DFT results

amorphous Ga2O3, O atom (neighbours Ga at 1.88 Å (which has 4 O), Ga at 1.90 Å (4 O), Ga at 1.94 Å (4 O); 2.56 Å from the defect) at an O vacancy (charge 0; the missing O was bonded to 3 Ga; nearest metals Ga at 1.4 Å, Ga at 1.8 Å, Ga at 2.2 Å, Ga at 2.8 Å and Ga at 3.0 Å) by r²SCAN with a full core hole (remark: such values missed their lab check; a learned potential made the glass) -> defect-induced shift of the same atom's O K-edge onset -0.23 eV, shift of the intensity-weighted mean energy of the O K-edge absorption vs. the same atom with the defect absent -0.13 eV
amorphous InGaZnO₄ with a low mass density of 5.24 g cm⁻³, O atom (neighbours Ga at 1.89 Å (which has 4 O), In at 2.25 Å (5 O), In at 2.29 Å (5 O), In at 2.36 Å (5 O); 2.66 Å from the defect) at an O vacancy (charge +2; the missing O was bonded to 1 In, 1 Ga and 1 Zn; nearest metals In at 2.2 Å, Zn at 2.7 Å, Ga at 2.8 Å, Zn at 3.0 Å and Zn at 3.2 Å) by r²SCAN with a full core hole (remark: such values missed their lab check; a learned potential made the glass) -> defect-induced shift of the same atom's O K-edge onset -0.37 eV, shift of the intensity-weighted mean energy of the O K-edge absorption vs. the same atom with the defect absent -0.04 eV
amorphous InZnO_x (In/Zn = 5/1), O atom (neighbours In at 2.08 Å (which has 5 O), Zn at 2.11 Å (4 O), In at 2.20 Å (5 O), In at 2.36 Å (6 O); 2.85 Å from the defect) at an O vacancy (charge 0; the missing O was bonded to 2 In and 1 Zn; nearest metals Zn at 1.7 Å, In at 2.1 Å, In at 2.5 Å, Zn at 2.7 Å and In at 3.0 Å) by r²SCAN with a full core hole (remark: such values missed their lab check; a learned potential made the glass; it may ionize in a larger cell) -> defect-induced shift of the same atom's O K-edge onset -0.30 eV, shift of the intensity-weighted mean energy of the O K-edge absorption vs. the same atom with the defect absent -0.05 eV
amorphous Ga-Zn oxide (Ga:Zn = 2:1), O atom (neighbours Ga at 1.83 Å (which has 4 O), Ga at 1.85 Å (4 O), Zn at 1.97 Å (4 O); 3.06 Å from the defect) at an O vacancy (charge +2; the missing O was bonded to 3 Ga; nearest metals Ga at 2.7 Å, Ga at 2.7 Å, Ga at 3.3 Å, Zn at 3.3 Å and Ga at 3.3 Å) by r²SCAN with a full core hole (remark: such values missed their lab check; a learned potential made the glass) -> defect-induced shift of the same atom's O K-edge onset -0.11 eV, shift of the intensity-weighted mean energy of the O K-edge absorption vs. the same atom with the defect absent 0.02 eV
amorphous indium gallium zinc oxide with an atomic ratio of In:Ga:Zn = 2:3:1, O atom (neighbours Ga at 1.81 Å (which has 4 O), Zn at 1.90 Å (4 O), Zn at 2.00 Å (3 O); 3.02 Å from the defect) at an O vacancy (charge 0; the missing O was bonded to 2 In, 1 Ga and 1 Zn; nearest metals Zn at 1.4 Å, In at 1.8 Å, In at 2.3 Å, Ga at 2.7 Å and Ga at 3.8 Å) by r²SCAN with half a core hole (remark: such values missed their lab check; a learned potential made the glass) -> defect-induced shift of the same atom's O K-edge onset -0.51 eV, shift of the intensity-weighted mean energy of the O K-edge absorption vs. the same atom with the defect absent -0.04 eV
amorphous InGaO_x (In/Ga = 1/2), O atom (neighbours Ga at 1.95 Å (which has 5 O), In at 2.10 Å (6 O), In at 2.11 Å (6 O); 3.62 Å from the defect) at an O vacancy (charge 0; the missing O was bonded to 2 In and 1 Ga; nearest metals Ga at 1.6 Å, In at 1.9 Å, In at 2.4 Å, Ga at 3.0 Å and Ga at 3.4 Å) by LAK with a full core hole on r²SCAN geometries (remark: such values missed their lab check; a learned potential made the glass) -> defect-induced shift of the same atom's O K-edge onset 0.20 eV, shift of the intensity-weighted mean energy of the O K-edge absorption vs. the same atom with the defect absent 0.24 eV
amorphous GaZnO_x (Ga/Zn = 1/2), O atom (of a hydroxyl; neighbours Ga at 2.04 Å (which has 5 O), Zn at 2.08 Å (4 O); H at 0.979 Å; 0.98 Å from the defect) at interstitial H (charge +1; as a hydroxyl; nearest metals Ga at 2.4 Å, Zn at 2.5 Å, Zn at 2.6 Å, Zn at 2.8 Å and Ga at 2.9 Å) by LAK with a full core hole on r²SCAN geometries (remark: such values missed their lab check; a learned potential made the glass; includes a lasting rearrangement of the glass) -> defect-induced shift of the same atom's O K-edge onset 1.13 eV, shift of the intensity-weighted mean energy of the O K-edge absorption vs. the same atom with the defect absent 0.31 eV
amorphous In-Ga-Zn oxide (In:Ga:Zn = 1:1:4), O atom (of a hydroxyl; neighbours Zn at 1.99 Å (which has 4 O), In at 2.17 Å (6 O), Ga at 2.27 Å (5 O); H at 0.982 Å; 0.98 Å from the defect) at interstitial H (charge +1; as a hydroxyl; nearest metals Zn at 2.3 Å, Ga at 2.6 Å, Ga at 2.7 Å, In at 2.9 Å and Zn at 2.9 Å) by LAK with a full core hole on r²SCAN geometries (remark: such values missed their lab check; a learned potential made the glass) -> defect-induced shift of the same atom's O K-edge onset 1.63 eV, shift of the intensity-weighted mean energy of the O K-edge absorption vs. the same atom with the defect absent 1.05 eV